Computed values

Calculations on an ordered monolayer of the carboxylic acid C5H10O2 (R-COOH → RCOO* + ½ H2, R = butyl) on adsorbate-free Co(0001) surface (molecules packed at 5.44 per nm², 2 to a cell) with rev-vdW-DF2 (remark: not checked against measurements; uncertain by about 0.2 μB) yield a ΔM_spin of the FM slab upon adsorption of -0.1 μB per molecule.